| formula | space group | functional | cell volume per atom [Å3/atom] |
|---|---|---|---|
| Rb3CrGe2O7 | P6_3/mmc, No. 194 | PBE+U | 16 |